Calculated properties

When the reaction O-[C3H9Si]* + ZnEt2 → O-ZnEt* + [C3H9Si]Et (ZnEt2 = diethylzinc) at a full inhibitor layer of (dimethylamino)trimethylsilane (bound by SiMe3(NMe2) + H* → SiC3H9* + C2H7N; 2.8 per nm²) on amorphous SiO₂ with 4.1 OH/nm² (cell footprint 1.45 nm²) is calculated with r2SCAN+rVV10 (remark: one patch of a glass that a learned potential made; the slab has a lower form), the Bader charge of the reacting O atom at the transition state is -1.60 e, the Bader charge of the reacting Si atom at the transition state is 2.90 e, the Bader charge of the reacting Zn atom at the transition state is 1.00 e and the Bader charge of the reacting C atom at the transition state is -0.57 e.